First-principles data

inward diffusion of C at the ferromagnetic Co(0001) surface, 2.1 C atoms/nm², from its most stable site on the surface to that up to 2.15 Å deep | RPBE + harmonic transition-state theory on rescaled rev-vdW-DF2 geometries and vibrations (remark: the same calculation in rev-vdW-DF2 missed its lab check) | log10 of the rate coefficient in 1/s at 200 °C: 1.5 | log10 of the rate coefficient in 1/s at 300 °C: 3.5 | log10 of the rate coefficient in 1/s at 400 °C: 4.9
FSG (SiOF) with 7 at.% F (modeled as Si36F8O68), reaction Si-F + H2S → Si-SH + HF of one molecule with one Si-F bond, for one representative 1.58 Å bond, attacked Si with Si–F 1.58 Å and Si–O 1.60, 1.62 and 1.62 Å, leaving F bonded to 1 Si | transition-state theory on r2SCAN+rVV10 (remark: not checked against measurements; the glass is a bond-switching model; may be several orders of magnitude too high; no tunnelling or back reaction) | lg k at 25 °C (rate constant k in s⁻¹, reactant molecule already beside the bond): -25.2 | log₁₀ k_eff (effective rate per bond in s⁻¹, equilibrium with 1 bar gas, 25 °C): -25.4
P out-diffusion at Si-terminated TaSi2(10-12), initial state: most stable subsurface site down to 2.15 Å, final state: most stable surface site, 1.0 P atoms nm⁻² | rev-vdW-DF2 + harmonic transition-state theory (remark: not checked against measurements; a host atom moved far off its site; metastable, as a structure with a displaced host atom lies over 1 eV lower; rough, as the saddle is mainly a motion of other atoms) | log10 of the rate coefficient in 1/s at 200 °C: 9.4 | log10 of the rate coefficient in 1/s at 300 °C: 10.0 | log10 of the rate coefficient in 1/s at 400 °C: 10.5
Al2SiO5 glass, reaction Al-O + HCl → Al-Cl + H-O of one molecule with one Al-O bond, one bond chosen for a low-lying TS, d(Al–O) = 1.92 Å, ∠Al–O–Al = 124° and 127° from this bond, 5 O on the attacked Al, 3 Al on the leaving O | transition-state theory on r2SCAN+rVV10 (remark: not checked against measurements; a learned potential made the glass; may be several orders of magnitude too high; the search is unsure in glasses with a metal; no tunnelling or back reaction) | lg k at 25 °C (rate constant k in s⁻¹, reactant molecule already beside the bond): 7.1 | log₁₀ k_eff (effective rate per bond in s⁻¹, equilibrium with 1 bar gas, 25 °C): 7.1
O out-diffusion at Sc-terminated ScSi(010), axes c < a < b, the most weakly bound atom of an adsorbed layer of 5.2 O atoms/nm² (3 per cell), with the others left on the surface, from its most stable site up to 2.15 Å deep to that on the surface | BEEF-vdW + harmonic transition-state theory on rescaled rev-vdW-DF2 geometries and vibrations (remark: not checked against measurements) | log10 of the rate coefficient in 1/s at 200 °C: 7.0 | log10 of the rate coefficient in 1/s at 300 °C: 8.1 | log10 of the rate coefficient in 1/s at 400 °C: 8.9
H in-diffusion at Si-terminated ZrSi2(021), axes c < a < b, 1.6 H atoms/nm², from its most stable site up to 2.58 Å deep to that 2.58 to 5.16 Å deep, no tunneling | BEEF-vdW + harmonic transition-state theory on rescaled rev-vdW-DF2 geometries and vibrations (remark: not checked against measurements) | log10 of the rate coefficient in 1/s at 200 °C: 7.6 | log10 of the rate coefficient in 1/s at 300 °C: 8.6 | log10 of the rate coefficient in 1/s at 400 °C: 9.3
amorphous hydrogenated silicon carbide (a-SiC:H) containing 42 at.% hydrogen (Si40C44H60 model), reaction Si-CH3 + CH3OH → Si-OCH3 + CH4 of one molecule with one Si-CH3 bond, one representative site: d(Si–C) = 1.89 Å, attacked Si neighbors 4 C, leaving C neighbors 3 H + 1 Si, ∠Si–C–X = 111°, 111°, 112° from this bond | transition-state theory on r2SCAN+rVV10 (remark: not checked against measurements; the glass is a bond-switching model; may be several orders of magnitude too high; no tunnelling or back reaction) | lg k at 25 °C (rate constant k in s⁻¹, reactant molecule already beside the bond): -21.5 | log₁₀ k_eff (effective rate per bond in s⁻¹, equilibrium with 1 bar gas, 25 °C): -40.4
outward diffusion of O at the Ru(0001) surface, the most weakly bound atom of an adsorbed layer of 15.7 O atoms/nm² (9 per cell), with the others left on the surface, from its most stable site 2.15 to 4.3 Å deep to that up to 2.15 Å deep | r2SCAN+rVV10 + harmonic transition-state theory on rescaled rev-vdW-DF2 geometries and vibrations (remark: not checked against measurements) | log10 of the rate coefficient in 1/s at 200 °C: -0.8 | log10 of the rate coefficient in 1/s at 300 °C: 1.7 | log10 of the rate coefficient in 1/s at 400 °C: 3.4
amorphous GeSe, reaction Ge-Ge + H2 → Ge-H + H-Ge of one molecule with one Ge-Ge bond, at one 2.5 Å bond picked for a low product, with the attacked Ge bonded to 3 Se and 1 Ge, and the leaving Ge to 4 Ge at angles of 82°, 107° and 112° to the bond | transition-state theory on r2SCAN+rVV10 (remark: not checked against measurements; a learned potential made the glass; may be several orders of magnitude too high; no tunnelling or back reaction) | lg k at 25 °C (rate constant k in s⁻¹, reactant molecule already beside the bond): -12.1 | log₁₀ k_eff (effective rate per bond in s⁻¹, equilibrium with 1 bar gas, 25 °C): -25.1
diffusion of subsurface N toward the Co/Si-terminated CoSi(100) surface, initial state: most stable subsurface site down to 2.15 Å, final state: most stable surface site, 1.3 N atoms nm⁻² | RPBE + harmonic transition-state theory on rescaled rev-vdW-DF2 geometries and vibrations (remark: not checked against measurements) | log10 of the rate coefficient in 1/s at 200 °C: 7.8 | log10 of the rate coefficient in 1/s at 300 °C: 8.7 | log10 of the rate coefficient in 1/s at 400 °C: 9.4
Nb2O5 glass, reaction Nb-O + H2S → Nb-SH + H-O of one molecule with one Nb-O bond, scission of one 1.83 Å bond chosen for its low-energy product, with 5 O around the attacked niobium and 2 Nb subtending 109° at the leaving oxygen | transition-state theory on r2SCAN+rVV10 (remark: not checked against measurements; a learned potential made the glass; the search is unsure in glasses with a metal; the attacked bond doesn't fully break; no tunnelling or back reaction) | lg k at 400 °C (rate constant k in s⁻¹, reactant molecule already beside the bond): 10.1 | log₁₀ k_eff (effective rate per bond in s⁻¹, equilibrium with 1 bar gas, 400 °C): 2.9 | lg k at 900 °C (rate constant k in s⁻¹, reactant molecule already beside the bond): 11.4 | log₁₀ k_eff (effective rate per bond in s⁻¹, equilibrium with 1 bar gas, 900 °C): 3.9
outward diffusion of B at the Si-terminated tetragonal WSi2(112) surface, 1.2 B atoms/nm², from its most stable site up to 2.15 Å deep to that on the surface | rev-vdW-DF2 + harmonic transition-state theory (remark: not checked against measurements) | log10 of the rate coefficient in 1/s at 200 °C: 4.9 | log10 of the rate coefficient in 1/s at 300 °C: 6.4 | log10 of the rate coefficient in 1/s at 400 °C: 7.5
outward migration of O at the tetragonal MoSi2(110) surface with mixed Mo/Si termination, O coverage 5.6 nm⁻² (3 per cell), least strongly bound atom, lowest-energy site at depth 2.15–4.3 Å → lowest-energy subsurface site at depth ≤ 2.15 Å, others stay on the surface | r2SCAN+rVV10 + harmonic transition-state theory on rescaled rev-vdW-DF2 geometries and vibrations (remark: not checked against measurements) | log10 of the rate coefficient in 1/s at 200 °C: 4.6 | log10 of the rate coefficient in 1/s at 300 °C: 6.1 | log10 of the rate coefficient in 1/s at 400 °C: 7.2
H in-diffusion at Al-terminated Al3Ti(110), depth window 0–2.15 Å → 2.15–5 Å for the most weakly bound of 10.0 H nm⁻² (7/cell), between the most stable sites of each window, other adatoms on the surface, no tunneling | BEEF-vdW + harmonic transition-state theory on rescaled rev-vdW-DF2 geometries and vibrations (remark: not checked against measurements) | log10 of the rate coefficient in 1/s at 200 °C: 2.7 | log10 of the rate coefficient in 1/s at 300 °C: 4.6 | log10 of the rate coefficient in 1/s at 400 °C: 5.8
inward migration of atomic hydrogen at the (111) surface of molybdenum, H coverage 9.7 nm⁻² (5 atoms/cell), the most weakly held adatom going from its lowest-energy surface site to its lowest-energy site at depth ≤2.15 Å, the rest remaining adsorbed, no tunneling | rev-vdW-DF2 + harmonic transition-state theory (remark: not checked against measurements) | log10 of the rate coefficient in 1/s at 200 °C: -0.2 | log10 of the rate coefficient in 1/s at 300 °C: 2.1 | log10 of the rate coefficient in 1/s at 400 °C: 3.7
amorphous TeO2, reaction Te-O + H2O → Te-OH + H-O of one molecule with one Te-O bond, at one 2.13 Å bond picked for a low transition state, with the attacked Te bonded to 4 O, and the leaving O to 2 Te at an angle of 112° to the bond | transition-state theory on r2SCAN+rVV10 (remark: not checked against measurements; a learned potential made the glass; other bonds change too; may be several orders of magnitude too high; includes the molecule's move from another atom, where it may react more easily; a higher saddle may lie on the way; no tunnelling or back reaction) | lg k at 25 °C (rate constant k in s⁻¹, reactant molecule already beside the bond): 2.9
hydrogenated amorphous silicon carbon nitride (SiCN:H) with 21 at.% H (model composition Si46N32C26H28), reaction Si-N + H2 → Si-H + H-N of one molecule with one Si-N bond, one typical site, r(Si–N) = 1.81 Å, CN of attacked Si = 3 N + 1 C, CN of leaving N = 3 Si, θ(Si–N–Si) = 113°, 121° from the reacting bond | transition-state theory on r2SCAN+rVV10 (remark: not checked against measurements; the glass is a bond-switching model; other bonds change too; this glass's gap and easiest reactions may be those of defects; may be several orders of magnitude too high; no tunnelling or back reaction) | lg k at 25 °C (rate constant k in s⁻¹, reactant molecule already beside the bond): -19.4 | log₁₀ k_eff (effective rate per bond in s⁻¹, equilibrium with 1 bar gas, 25 °C): -36.1
amorphous SiO2 with one OH group to six Si (modelled as Si36O75H6), reaction Si-OH + H2S → Si-SH + H2O of one molecule with one Si-OH bond, at one 1.61 Å bond picked for a low transition state, with the attacked Si bonded to 4 O, and the leaving O to 1 H and 1 Si at an angle of 119° to the bond | transition-state theory on r2SCAN+rVV10 (remark: not checked against measurements; the glass is a bond-switching model; may be several orders of magnitude too high; the highest of 2 saddles; no tunnelling or back reaction) | lg k at 25 °C (rate constant k in s⁻¹, reactant molecule already beside the bond): -17.9 | log₁₀ k_eff (effective rate per bond in s⁻¹, equilibrium with 1 bar gas, 25 °C): -18.0